Calculated properties

| Compound | Symmetry | System | Theory | Remark | Result |
|---|---|---|---|---|---|
| P on Si's site near the interface of SiO2 on Si(001) (model 3) | - | 4-coordinated site (all O) in amorphous SiO₂, 1.5 Å away from interface 2 | TASK | one site in one model; one charge is only metastable; includes a wider rearrangement of the stack; the same calculation in HSE06 missed its lab check | (+1/0) charge transition level above the Si VBM 1.55 eV |
| silicon-doped AlAs (F-43m) with a dopant concentration of 6.8×10²⁰ atoms/cm³ (3.12% of the aluminum replaced) | - | periodically repeated neutral dopants, lattice constants fixed at the undoped r2SCAN values, no SOC | TASK on r2SCAN geometries | not checked against measurements | Fermi level position above the CBM 0.305 eV |
| the reaction MoO2I2* + BH2* → MoO2I* + BH2I* on Mo(111) | - | - | r2SCAN+rVV10//rev-vdW-DF2 | the same calculation in rev-vdW-DF2 missed its lab check; a bond is so stretched that an adsorbate may be little more than its pieces; the path's real top is probably higher; only an estimate, as no saddle converged; the top lies below the separated reactants or products | reaction barrier referenced to the separately adsorbed reactants 1.58 eV |
| shorted TiN/PbZr₀.₅Ti₀.₅O₃/TiN ferroelectric capacitor (tetragonal P4mm film, all layers (001)-oriented) | - | 17 cation planes thick, ending in (Zr,Ti)O2, ordered alloy, rock-salt TiN strained to fit the film, abrupt single-domain model | r2SCAN+rVV10 | not checked against measurements; the electrode is strained by up to 5.5%; carriers spilled into the film in r2SCAN+rVV10, so barriers and fields reflect a pinned band edge, not the interface | out-of-plane polarization ratio P_mid-film/P_bulk 94 % |
| magnesium oxide | No. 225 | O-site F paired with O-site N (F_O–N_O), in the q = 0 charge state | r²SCAN | - | average partial charge from Bader analysis of 2 magnesium atoms 1.5 Å away from the defect center 1.65 e; average partial charge from Bader analysis of 4 magnesium atoms 2.6 Å away from the defect center 1.67 e; average partial charge from Bader analysis of 2 magnesium atoms 3.3 Å away from the defect center 1.66 e; average partial charge from Bader analysis of 2 magnesium atoms 3.4 Å away from the defect center 1.67 e; average partial charge from Bader analysis of 3 oxygen atoms 3.9 Å away from the defect center -1.67 e; Bader effective charge of an individual O atom at a distance of 4.4 Å from the defect center -1.67 e |
| gas-phase reactant complex of Nb(N(CH₃)₂)5 + HCOOH -> Nb(N(CH₃)₂)4(HCOO) + HN(CH₃)₂ (protolysis) | - | multiplicity: singlet | PW6B95-D3(BJ)//ωB97X-D3(BJ) | not checked against measurements | enthalpy relative to the separated reactants at 298 K -37.0 kJ/mol |
| freestanding (100)-oriented Hf₀.₅Zr₀.₅O₂ thin film 6 cation layers thick, cut from the ferroelectric orthorhombic Pca2_1 phase | - | polar axis ∥ c, Hf–Zr alternating planes, 1×2 cell, bare, 1 Ca on Hf and 1 V_O per 51 Å² cell, dopants at the outermost cation layer of the lower-vacuum-level face (as found before doping) | r2SCAN+rVV10 | not checked against measurements | mean effective co-ordination number of calcium 3.9; average nearest-neighbor bond length of Ca 2.276 Å; average Bader effective charge of Ca 1.61 e; shortest Ca–vacancy distance d(Ca–V_O) 2.44 Å; mean bond-vector change far from the dopant atoms 0.02 Å |
| the reaction CH2CHCHC* → CHCHCHC* + H* on Al/Cu-terminated θ-CuAl2(101) | - | - | harmonic transition-state theory on r2SCAN+rVV10//rev-vdW-DF2 | the same calculation in rev-vdW-DF2 missed its lab check on barriers; the surface itself rearranges | log10 of the rate constant of the forward reaction in s⁻¹ at 200 °C 3.2; log10 of the rate constant of the forward reaction in s⁻¹ at 300 °C 5.0; log10 of the rate constant of the forward reaction in s⁻¹ at 400 °C 6.3 |